PbSe, sheet / DFT-PBEsol (remark: doubtful) / ionization energy 4.76 eV
RuCo2PtAl4 (space group Cmmm), -0.5% biaxial strain in the (001) plane / SevenNet-0 (machine-learned potential) / energy relative to the unstrained cell 0.344 meV/atom / mean in-plane stress, positive in tension -0.846 GPa